Computed values

compound & symmetry & case & functional & remark & result \\
\hline
Sc2SbTe (10-10) & P63/mmc, #194 & - & RPBE & - & RPBE adsorption energy of CO -0.72 eV \\
nickel rhodium silicide (Ni3RhSi4) & Pm, #6 & (11-1)-oriented surface & RPBE & - & RPBE adsorption energy of CO -1.59 eV \\
titanium niobium molybdenum boride (Ti3Nb2MoB4) & P2/m, #10 & (012)-oriented surface & RPBE & - & RPBE adsorption energy of CO -2.23 eV \\
Au & Fm-3m & (111) surface & RPBE & - & RPBE adsorption energy of CO 0.03 eV; RPBE adsorption energy of COOH 0.16 eV; DFT-RPBE adsorption energy of CO relative to that of COOH -0.13 eV \\
CoRu7 & P-6m2 & (0001) surface, slab: large & RPBE & - & RPBE adsorption energy of CO -1.668 eV \\
calcium iridium silicide (Ca2IrSi) & R3m, #160 & (0001)-oriented surface & RPBE & - & RPBE adsorption energy of CO -0.90 eV \\
intermetallic InSn2Bi (001) & Pmmn, #59 & - & RPBE & relaxed again to a volume 9% larger than its try's & RPBE adsorption energy of CO -0.02 eV; RPBE adsorption energy of COOH 0.30 eV; DFT-RPBE adsorption energy of CO relative to that of COOH -0.32 eV \\
intermetallic Mg6Pt5Zn & P2/m, #10 & - & RPBE & - & RPBE adsorption energy of CO -0.953 eV \\
intermetallic CoIn3 (111) & P42/mnm, #136 & - & RPBE & relaxed again to a volume 9% larger than its try's & RPBE adsorption energy of CO -1.85 eV; RPBE adsorption energy of COOH -0.78 eV; DFT-RPBE adsorption energy of CO relative to that of COOH -1.06 eV \\
manganese ruthenium antimonide (MnRuSb6) & C2/m, #12 & (010)-oriented surface, slab: large & RPBE & - & RPBE adsorption energy of CO -1.29 eV \\
full-Heusler Fe2TaAl (110) & Fm-3m, #225 & slab: large & RPBE & - & RPBE adsorption energy of CO -2.19 eV \\
MgRuB & Fddd & - & RPBE & −2.20 eV on another face & RPBE adsorption energy of CO -1.81 eV \\
titanium molybdenum arsenide (TiMoAs2) & Pmc21, #26 & (110)-oriented surface, slab: large & RPBE & - & RPBE adsorption energy of CO -1.383 eV \\
TaWB & Cmcm & - & RPBE & - & RPBE adsorption energy of CO -1.093 eV \\
Rh & Fm-3m & (210) surface, slab: large & RPBE & - & RPBE adsorption energy of CO -1.755 eV \\
intermetallic Cu3Au4 (001) & I4/mmm, #139 & - & RPBE & relaxed again to a c axis 8% longer than its try's & RPBE adsorption energy of CO -0.16 eV; RPBE adsorption energy of COOH 0.16 eV; DFT-RPBE adsorption energy of CO relative to that of COOH -0.31 eV \\